Simulation summary

Formula; Symmetry; Case; Theory; Result; experiment
Ba2InSbSe5; Cmc21; neutral Se vacancy, Se-rich; r²SCAN+rVV10; ΔEf 2.12 eV; -
Tl2Ti4O9; C2/m; -; r²SCAN+rVV10; "theoretical density 6.03 g cm⁻³; energy relative to the most stable decomposition products 3 meV atom⁻¹; crystal binding energy relative to isolated atoms 6.21 eV/atom"; -
Ba2Ag2Te3; C2/m, No. 12; -; HSE06; theoretical minimum vertical gap between the valence and conduction bands 2.05 eV; -
Pt3CuZn4 (114); I4/mmm, No. 139; slab: large; BEEF-vdW, on RPBE's structures; "H adsorption energy (BEEF-vdW) -0.19 eV; S adsorption energy (BEEF-vdW) -1.18 eV; E_ads(H) − E_ads(S) (BEEF-vdW) 0.99 eV"; -
MgBeSn2P4; I-4, No. 82; -; HSE06; net magnetization 0.00 μB/atom; -
chalcopyrite CdSnP2; I-42d; -; HSE06; formation enthalpy -0.17 eV/atom; formation enthalpy = -89.8 kJ/mol
La2Mn3ZnGe4; P42/mcm, No. 132; -; r2SCAN; bulk modulus B 79 GPa; -
Hf3C2N; P-3m1, No. 164; isolated Co impurity; PBEsol; "E_sol(Co) 2.23 eV; enthalpy of dissolution per Co atom at saturation 2.71 eV; change in supercell volume due to one Co atom 8.9 Å^3"; -